When Ge2 Si1 Sn5 (space group No. 35) ((001) in-plane biaxial strain of +3%, no out-of-plane cell relaxation) is calculated with r2SCAN, the lowest zone-center optical phonon frequency (negative if imaginary) is 45.47 cm^-1. When La1 O3 Y1 (space group No. 187) is calculated with r2SCAN, the lowest zone-center optical phonon frequency (negative if imaginary) is 93.19 cm^-1, the orientation-averaged phonon thermal conductivity at 300 K is 12.15 W/mK, the κ_ph(300 K) perpendicular to the c axis is 9.965 W/mK, the κ_ph ∥ c at 300 K is 16.52 W/mK and the isotopically pure lattice thermal conductivity κ_pure at 300 K, averaged over x, y and z is 12.15 W/mK. We ran PBEsol on As2 Ga7 P3 Sb2 (space group No. 160) (+2.4% shear, axes [11-20] and [0001]) and found that its lowest zone-center optical phonon frequency (negative if imaginary) is 30.99 cm^-1. We ran r2SCAN on TaV2C2 (space group R-3m) (on the lattice of HfV2C2) and found that its lowest zone-center optical phonon frequency (negative if imaginary) is 149.0 cm^-1. We ran PBEsol on As1 F6 Ni1 Rb1 (space group No. 143) (at the lattice parameters of RbNiSbF6) and found that its lowest zone-center optical phonon frequency (negative if imaginary) is 72.24 cm^-1. We ran r2SCAN on In1 O4 V1 (space group No. 63) (uniaxial [100] strain of +1.6%, laterally clamped) and found that its lowest zone-center optical phonon frequency (negative if imaginary) is 107.7 cm^-1, its one-third of the trace of the high-frequency dielectric tensor is 3.863 and its mean long-wavelength refractive index is 1.965. When Al1 Au1 Cu1 Zn1 (space group No. 216) is calculated with HSE06, the lowest zone-center optical phonon frequency (negative if imaginary) is 97.44 cm^-1. We ran r2SCAN on Pd5 Zn1 (space group No. 65) and found that its lowest zone-center optical phonon frequency (negative if imaginary) is 114.9 cm^-1.